monoclinic In4Ti2Hf3 (space group C2/m, monoclinic); DFT (r2SCAN); log moment slope with log volume 1.66; hydrostatic bulk modulus 102 GPa